Formula & Space group & Case & Functional & Main component Vzz of the boron EFG tensor [10²¹ V/m²] & B quadrupolar asymmetry parameter ηQ & ¹¹B quadrupolar coupling constant [MHz] & ¹¹B nuclear quadrupole resonance (NQR) frequency [MHz] \\
\hline
NiCr3Ru4B8O24 & R-3 & element: B & r²SCAN & 2.78 & 0.00 & 2.73 & 1.37 \\